Calculated properties

When an In atom (bonded to 5 O; 3.89 Å from the defect) at an O vacancy (charge 0; the missing O was bonded to 2 In and 1 Ga; nearest metals In at 1.7 Å, Ga at 1.7 Å, In at 1.8 Å, Zn at 3.4 Å and In at 3.8 Å) in low-density non-crystalline InGaZnO4 (mass density 4.75 g/cm³) is calculated with r2SCAN (remark: such values missed their lab check, which had only other elements; a learned potential made the glass), the ¹¹⁵In nuclear quadrupole coupling constant (C_Q) is -140 MHz and the asymmetry parameter η of the electric field gradient tensor is 0.88.